First-principles data

NbCr$_3$C$_4$ [Pm$\bar{3}$m, No. 221] by r2SCAN+SOC (remark: doubtful: the cell and its end members may not have kept one structure) -> energy of mixing from NbC and CrC in the Fm-3m structure 54.39 meV/atom
Nb$_3$CrC$_4$ [Pm$\bar{3}$m, No. 221] by AM05 (remark: doubtful: it includes the strain energy of another functional's geometry) -> energy of mixing from NbC and CrC in the Fm-3m structure 68.77 meV/atom